crystal  symmetry  functional  result
Ag4Al  P213  r2SCAN  ε′(633 nm) -15; Im(ε) at 633 nm 23
TiRh4Zn3  I4/mmm  r2SCAN  zz component of the Ti electric-field-gradient tensor in its principal axis system -0.35 ×10²¹ V/m²; asymmetry parameter of the electric field gradient at Ti 0.00; Ti quadrupolar coupling magnitude 2.09 MHz; highest NQR transition frequency for Ti 0.448 MHz; zz component of the Rh electric-field-gradient tensor in its principal axis system -2.95 ×10²¹ V/m²; asymmetry parameter of the electric field gradient at Rh 0.43
Au2AgAl  P4/mmm  r2SCAN  ε′(633 nm) -25; Im(ε) at 633 nm 19
LuCr2Si2  I4/mmm  r2SCAN  volume per atom 16 Å^3/atom